First-principles data

compound & system & theory & remark & transition level above valence band of monoclinic HfO2 (+2/+1) [eV] & transition level below conduction band of monoclinic HfO2 (+2/+1) [eV] & transition level above valence band of amorphous SiO2 (+2/+1) [eV] & transition level below conduction band of amorphous SiO2 (+2/+1) [eV] & transition level above valence band of monoclinic HfO2 (+1/0) [eV] & transition level below conduction band of monoclinic HfO2 (+1/0) [eV] \\
\hline
Mg on Hf's site near the interface of monoclinic HfO2(001) on amorphous SiO2 & 1.2 Å into the monoclinic HfO2 from interface 2, at a site bonded to 7 O & hybrid DFT (HSE06) & one site in one model; a metastable level; involves a charge at which the stack's own anions bond to each other; this method missed its lab check & 1.61 & 4.07 & 2.22 & 5.25 & 1.12 & 4.56 \\